- graphite (0001), one impact of a neutral 14 eV Ar atom, θ$_{i}$ = 60° from the normal, impact parameters b$_{1}$ = 1.80 Å and b$_{2}$ = 0.95 Å (both top-layer C), T$_{s}$ = 0 K, depth = 0 at the topmost host atom, negative above: r²SCAN molecular dynamics (remark: one trajectory, not a mean) projectile depth in the 1.3 fs snapshot -3.42 Å, projectile depth in the 9.2 fs snapshot -3.10 Å, projectile depth in the 17.1 fs snapshot -2.77 Å, projectile depth in the 25.1 fs snapshot -2.46 Å, projectile depth in the 33.4 fs snapshot -2.19 Å, projectile depth in the 42 fs snapshot -1.99 Å
- Sr:HfO$_{2}$ in the antipolar Pbca phase, 3.12 cation% Sr, with compensating V_O on 1.56% of O sites, on a (111) polar-phase template at +3% epitaxial strain, in its own energetically favored orientation, one Hf$_{31}$SrO$_{63}$ quasirandom configuration: r²SCAN+rVV10 (remark: not checked against measurements) shortest pseudocubic lattice parameter 5.088 Å, intermediate-length cell edge in the pseudocubic setting 5.126 Å, max(a$_{pc}$, b$_{pc}$, c$_{pc}$) 5.299 Å
- Al(C2H5)Cl adsorbed on Al/Sc-terminated Al3Sc(111): r²SCAN+rVV10//rev-vdW-DF2 (remark: the same calculation in rev-vdW-DF2 missed its lab check) formation energy referenced to solid Al and gas-phase CH$_{4}$, HCl and H$_{2}$ -0.95 eV
- SiF$_{3}$N(CH$_{3}$)$_{2}$ adsorbed on Si-terminated MnP-type RhSi(011) (axes b < a < c): r²SCAN+rVV10//rev-vdW-DF2 (remark: the same calculation in rev-vdW-DF2 missed its lab check) adsorption energy (negative values indicate binding) -1.10 eV, formation energy, gas references CH$_{4}$, NH$_{3}$, SiH$_{4}$, HF and H$_{2}$ -3.75 eV